compound, space group, system, functional, remark, result
3C-silicon carbide, "F-43m, No. 216", "+2% uniaxial strain along [110], other dimensions held", EDIP (force field), -, "energy relative to the unstrained cell 5.523 meV/atom; uniaxial stress, positive in tension 8.401 GPa"
2H-tin disulfide, "P-3m1, No. 164", -1.5% uniaxial strain along [1-100], PBEsol+D3, -, "energy relative to the unstrained cell 1.765 meV/atom; uniaxial stress, positive in tension -1.774 GPa"
tetragonal silicon disulfide, -, "-4.5% biaxial strain in the (001) plane, other dimensions held", PBEsol, doubtful, energy relative to the unstrained cell 15.94 meV/atom
trigonal HfSiC2, "P3m1, No. 156", -1.6% biaxial strain in the (0001) plane, SevenNet-l3i5+D3(BJ) (machine-learned potential), -, "energy relative to the unstrained cell 3.871 meV/atom; mean in-plane stress, positive in tension -3.129 GPa"